First-principles data

scandium niobate (I-4m2) by DFT (r2SCAN) (remark: doubtful) => average electron effective mass 0.51 m₀
Bi2 Li1 Na1 Se4 (P4mm) by WC (remark: doubtful: it includes the strain energy of another functional's geometry) => ΔH_f -0.6 eV per atom
trigonal selenium (P3_221) by PBEsol+D3(BJ) (remark: doubtful: it relaxed to a cell whose proportions differ from the given one's by over 8%) => calculated band gap 0.1 eV; vs measured: band gap 1.79 eV (hexagonal (grey, metallic), 300 K)
IrRh2 (P-3m1), -1.6% biaxial strain in the (0001) plane by DFT-PBE => lattice strain perpendicular to the (0001) planes 0.879 %